Calculated properties

Bi$_{2}$Al$_{2}$Sc$_{5}$ [Cmce] / DFT (r2SCAN) / lightness (L*) 69 / color coordinate a* 2 / colour coordinate b* 1 / colour coordinate C* (CIELAB) 2
Os$_{2}$NbLu [P4/mmm] / DFT (r2SCAN) / lightness (L*) 80 / color coordinate a* 0.00 / colour coordinate b* 0.00 / colour coordinate C* (CIELAB) 0.00
Ga$_{8}$PtSc$_{2}$ [P4/mmm] / DFT (r2SCAN) / lightness (L*) 83 / color coordinate a* 0.00 / colour coordinate b* 0.00 / colour coordinate C* (CIELAB) 0.00
Bi$_{3}$Rh$_{2}$ [P6$_{3}$/mmc] / DFT (r2SCAN) / lightness (L*) 82 / color coordinate a* 3 / colour coordinate b* 10 / colour coordinate C* (CIELAB) 10
Zn$_{5}$Pd$_{2}$Ba$_{5}$ [C2/m] / DFT (r2SCAN) / lightness (L*) 80 / color coordinate a* 4 / colour coordinate b* 11 / colour coordinate C* (CIELAB) 11
Au$_{3}$Ag$_{2}$Ba$_{8}$ [Cmmm] / DFT (r2SCAN) / lightness (L*) 69 / color coordinate a* 8 / colour coordinate b* 25 / colour coordinate C* (CIELAB) 26
EuGa4 [I4/mmm] / DFT (r2SCAN) / lightness (L*) 81 / color coordinate a* 0.00 / colour coordinate b* -3 / colour coordinate C* (CIELAB) 3
RhAc$_{2}$ [R$\bar{3}$m] / r2SCAN+rVV10 / lightness (L*) 75 / color coordinate a* 6 / colour coordinate b* -3 / colour coordinate C* (CIELAB) 7